Simulation summary

zincite (zinc(II) oxide), Zn-site Ir (IrZn), net spin 1 μB at charge +2 and 2 μB at charge +1 by r²SCAN (remark: from an extrapolated curve; such values missed their lab check) => relaxation energy (charge +1, from the geometry of charge +2) 0.91 eV, Huang Rhys factor (charge +1, from the geometry of charge +2) 35
C in Fd-3m, Pt on C's site, net spin 1 μB at charge +1 and 0 μB at charge 0 by HISS (remark: the spin is unsure; such values missed their lab check) => relaxation energy (charge +1, from the geometry of charge 0) 0.38 eV, Huang Rhys factor (charge +1, from the geometry of charge 0) 17, effective phonon energy (charge +1, along the +1/0 configuration coordinate) 23 meV, relaxation energy (charge 0, from the geometry of charge +1) 0.35 eV, Huang Rhys factor (charge 0, from the geometry of charge +1) 12, effective phonon energy (charge 0, along the +1/0 configuration coordinate) 30 meV
β-gallia, Ga-site Sb (SbGa), on the Ga site with 6 O neighbours at a mean 2.00 Å, net spin 0 μB at charge +2 and 1 μB at charge +1 by HISS (remark: one charge is never the lowest (negative U); such values missed their lab check) => relaxation energy (charge +2, from the geometry of charge +1) 1.70 eV, Huang Rhys factor (charge +2, from the geometry of charge +1) 29, effective phonon energy (charge +2, along the +2/+1 configuration coordinate) 56 meV, effective phonon energy (charge +1, along the +2/+1 configuration coordinate) 45 meV
h-BN in P63/mmc, vacancy of B, net spin 2 μB at charge -1 and 1 μB at charge -2 by DD-r2SCAN (remark: such values missed their lab check) => relaxation energy (charge -1, from the geometry of charge -2) 1.49 eV, relaxation energy (charge -2, from the geometry of charge -1) 0.82 eV
HZO in Pc, vacancy–H defect pair (V_O–H_i), on the O site with 2 Hf + 2 Zr neighbours at a mean 2.19 Å, net spin 1 μB at charge 0 and 0 μB at charge -1, in a metastable form at charge 0 by r²SCAN (remark: one charge is never the lowest (negative U); such values missed their lab check) => relaxation energy (charge 0, from the geometry of charge -1) 0.98 eV, relaxation energy (charge -1, from the geometry of charge 0) 0.78 eV
cubic boron arsenide in F-43m, B-site P (PB) by r2SCAN with HSE06 band edges (remark: unreliable, as a larger cell changes the relaxation energy greatly) => relaxation energy (electron capture at charge +2) 0.17 eV
wurtzite AlN in P63mc, C on Al's site, net spin 1 μB at charge +2 and 0 μB at charge +1 by DD-r2SCAN (remark: from an extrapolated curve; such values missed their lab check) => relaxation energy (charge +2, from the geometry of charge +1) 2.60 eV
alpha-quartz silicon dioxide in P3_221, Zr–vacancy defect pair (ZrSi–VSi), net spin 0 μB at charge -2 and 1 μB at charge -3, in a metastable form at charge -2 by DD-r2SCAN (remark: it has rearranged away from the named sites; the same atoms are lower as another defect; a lower electronic state was found; one charge is never the lowest (negative U); an unsure charge correction; such values missed their lab check) => relaxation energy (charge -2, from the geometry of charge -3) 3.86 eV, relaxation energy (charge -3, from the geometry of charge -2) 5.18 eV
alpha-aluminium oxide in R-3c, Al-site Pt (PtAl), net spin 0 μB at charge +1 and 1 μB at charge 0 by DD-r2SCAN (remark: such values missed their lab check) => relaxation energy (charge +1, from the geometry of charge 0) 1.71 eV, Huang Rhys factor (charge +1, from the geometry of charge 0) 23, effective phonon energy (charge +1, along the +1/0 configuration coordinate) 67 meV, relaxation energy (charge 0, from the geometry of charge +1) 1.79 eV, Huang Rhys factor (charge 0, from the geometry of charge +1) 27, effective phonon energy (charge 0, along the +1/0 configuration coordinate) 61 meV
baddeleyite (zirconium oxide), Zr-site Pt (PtZr), net spin 1 μB at charge -3 and 0 μB at charge -4, in a metastable form at charge -4 by HSE (remark: one charge is never the lowest (negative U); it has rearranged away from the named sites; such values missed their lab check) => relaxation energy (charge -3, from the geometry of charge -4) 1.47 eV, Huang Rhys factor (charge -3, from the geometry of charge -4) 72, effective phonon energy (charge -3, along the -3/-4 configuration coordinate) 17 meV, relaxation energy (charge -4, from the geometry of charge -3) 1.51 eV, Huang Rhys factor (charge -4, from the geometry of charge -3) 67, effective phonon energy (charge -4, along the -3/-4 configuration coordinate) 20 meV
cubic Y2O3 in Ia-3, Bi on Y's site, on the Y site with 6 O neighbours at a mean 2.28 Å, net spin 1 μB at charge -1 and 0 μB at charge -2, in a metastable form at charge -2 by DD-r2SCAN (remark: one charge is never the lowest (negative U); such values missed their lab check) => relaxation energy (charge -1, from the geometry of charge -2) 1.29 eV, Huang Rhys factor (charge -1, from the geometry of charge -2) 76, effective phonon energy (charge -1, along the -1/-2 configuration coordinate) 14 meV, relaxation energy (charge -2, from the geometry of charge -1) 1.36 eV, Huang Rhys factor (charge -2, from the geometry of charge -1) 71, effective phonon energy (charge -2, along the -1/-2 configuration coordinate) 16 meV
diamond cubic silicon in Fd-3m, Au–S defect pair (AuSi–SSi), net spin 1 μB at charge 0 and 0 μB at charge -1 by r²SCAN (remark: from an extrapolated curve; such values missed their lab check) => relaxation energy (charge 0, from the geometry of charge -1) 0.12 eV, Huang Rhys factor (charge 0, from the geometry of charge -1) 7.8
β-silicon nitride, B–vacancy defect pair (BSi–VN), on the N site with 3 Si neighbours at a mean 1.73 Å, net spin 0 μB at charge 0 and 1 μB at charge -1 by HISS (remark: one charge is never the lowest (negative U); such values missed their lab check) => relaxation energy (charge 0, from the geometry of charge -1) 0.94 eV, Huang Rhys factor (charge 0, from the geometry of charge -1) 18, effective phonon energy (charge 0, along the 0/-1 configuration coordinate) 45 meV, relaxation energy (charge -1, from the geometry of charge 0) 0.89 eV, Huang Rhys factor (charge -1, from the geometry of charge 0) 17, effective phonon energy (charge -1, along the 0/-1 configuration coordinate) 44 meV
4H-silicon carbide, Si-site Sc paired with Si-site vanadium, on the quasi-cubic site of Si and the quasi-cubic site of Si, net spin 1 μB at charge +1 and 0 μB at charge 0, in a metastable form at charge 0 by HSE (remark: such values missed their lab check) => relaxation energy (charge +1, from the geometry of charge 0) 0.34 eV, Huang Rhys factor (charge +1, from the geometry of charge 0) 6.0, effective phonon energy (charge +1, along the +1/0 configuration coordinate) 48 meV, relaxation energy (charge 0, from the geometry of charge +1) 0.45 eV, Huang Rhys factor (charge 0, from the geometry of charge +1) 7.7, effective phonon energy (charge 0, along the +1/0 configuration coordinate) 52 meV
cubic gallium(III) arsenide, Se–vacancy defect pair (SeAs–VAs), net spin 1 μB at charge -1 and 0 μB at charge -2, in a metastable form at charge -1 by DD-r2SCAN (remark: one charge is never the lowest (negative U); the same atoms are lower as another defect; it has rearranged away from the named sites; such values missed their lab check) => relaxation energy (charge -1, from the geometry of charge -2) 0.10 eV, Huang Rhys factor (charge -1, from the geometry of charge -2) 6.2, effective phonon energy (charge -1, along the -1/-2 configuration coordinate) 15 meV, relaxation energy (charge -2, from the geometry of charge -1) 0.14 eV, Huang Rhys factor (charge -2, from the geometry of charge -1) 7.6, effective phonon energy (charge -2, along the -1/-2 configuration coordinate) 18 meV
rhombohedral LaAlO3 in R-3c, Cr on Al's site, net spin 2 μB at charge +1 and 3 μB at charge 0 by r²SCAN (remark: such values missed their lab check) => relaxation energy (charge +1, from the geometry of charge 0) 0.83 eV, Huang Rhys factor (charge +1, from the geometry of charge 0) 16, effective phonon energy (charge +1, along the +1/0 configuration coordinate) 42 meV, relaxation energy (charge 0, from the geometry of charge +1) 0.90 eV, Huang Rhys factor (charge 0, from the geometry of charge +1) 17, effective phonon energy (charge 0, along the +1/0 configuration coordinate) 43 meV
magnesia in Fm-3m, Mg-site Pt (PtMg), net spin 1 μB at charge +1 and 2 μB at charge 0 by r²SCAN (remark: such values missed their lab check) => relaxation energy (charge +1, from the geometry of charge 0) 1.48 eV, Huang Rhys factor (charge +1, from the geometry of charge 0) 21, effective phonon energy (charge +1, along the +1/0 configuration coordinate) 64 meV, relaxation energy (charge 0, from the geometry of charge +1) 1.65 eV, Huang Rhys factor (charge 0, from the geometry of charge +1) 25, effective phonon energy (charge 0, along the +1/0 configuration coordinate) 62 meV
diamond-cubic germanium, As–Bi defect pair (AsGe–BiGe), net spin 1 μB at charge +1 and 0 μB at charge 0 by DD-r2SCAN (remark: one charge is never the lowest (negative U); it has rearranged away from the named sites; from an extrapolated curve; such values missed their lab check) => relaxation energy (charge +1, from the geometry of charge 0) 0.59 eV, relaxation energy (charge 0, from the geometry of charge +1) 0.56 eV
zinc-blende ZnS, interstitial H atom (H_i), net spin 0 μB at charge +1 and 1 μB at charge 0 by r²SCAN (remark: a lower electronic state was found; one charge is never the lowest (negative U); from an extrapolated curve; such values missed their lab check) => relaxation energy (charge 0, from the geometry of charge +1) 1.58 eV
IGZO in P2/m, F–F defect pair (F_i–F_i), with its cations ordered, net spin 0 μB at charge 0 and 1 μB at charge -1, in a metastable form at charge 0 by HISS (remark: a lower electronic state was found; it has rearranged away from the named sites; one charge is never the lowest (negative U); such values missed their lab check) => relaxation energy (charge 0, from the geometry of charge -1) 3.20 eV
hafnium orthosilicate in I4_1/amd, Si-on-Hf antisite defect (SiHf), net spin 1 μB at charge -1 and 0 μB at charge -2 by DD-r2SCAN (remark: such values missed their lab check) => relaxation energy (charge -1, from the geometry of charge -2) 1.68 eV, Huang Rhys factor (charge -1, from the geometry of charge -2) 29, effective phonon energy (charge -1, along the -1/-2 configuration coordinate) 52 meV, relaxation energy (charge -2, from the geometry of charge -1) 1.56 eV, Huang Rhys factor (charge -2, from the geometry of charge -1) 32, effective phonon energy (charge -2, along the -1/-2 configuration coordinate) 43 meV
rutile germanium oxide, Ge-site Hg (HgGe), net spin 2 μB at charge 0 and 1 μB at charge -1 by HISS (remark: such values missed their lab check) => relaxation energy (charge 0, from the geometry of charge -1) 0.90 eV, Huang Rhys factor (charge 0, from the geometry of charge -1) 13, effective phonon energy (charge 0, along the 0/-1 configuration coordinate) 63 meV, relaxation energy (charge -1, from the geometry of charge 0) 0.96 eV, Huang Rhys factor (charge -1, from the geometry of charge 0) 13, effective phonon energy (charge -1, along the 0/-1 configuration coordinate) 67 meV
CaF2 in Fm-3m, interstitial F, net spin 0 μB at charge +1 and 1 μB at charge 0 by r²SCAN (remark: the spin is unsure; may be a broken-symmetry spin state; one charge would lose its carrier to a band; such values missed their lab check) => relaxation energy (charge +1, from the geometry of charge 0) 0.67 eV, relaxation energy (charge 0, from the geometry of charge +1) 2.35 eV
bixbyite indium sesquioxide, O-site Se (SeO), net spin 1 μB at charge +3 and 0 μB at charge +2, in a metastable form at charge +2 by HSE (remark: it has rearranged away from the named sites; one charge is never the lowest (negative U); such values missed their lab check) => relaxation energy (charge +3, from the geometry of charge +2) 1.06 eV, Huang Rhys factor (charge +3, from the geometry of charge +2) 57, effective phonon energy (charge +3, along the +3/+2 configuration coordinate) 16 meV, relaxation energy (charge +2, from the geometry of charge +3) 1.29 eV, Huang Rhys factor (charge +2, from the geometry of charge +3) 67, effective phonon energy (charge +2, along the +3/+2 configuration coordinate) 17 meV